Calculated properties

PdAuAl2 (space group Fm-3m); DFT-PBEsol; ΔE_f -0.62 eV atom⁻¹